Simulation summary

a-InGaZnO4 obtained at a quenching rate of 270 K ps⁻¹, O atom (neighbours Zn at 1.96 Å (which has 4 O), Zn at 2.02 Å (4 O), Zn at 2.06 Å (4 O), In at 2.22 Å (5 O)), non-defective cell, melt-quench realization 6; HSE06 ΔSCF on r²SCAN geometries (remark: not checked against measurements; a learned potential made the glass); O 1s BE shift vs. mean O BE of the defect-free film: 0.14 eV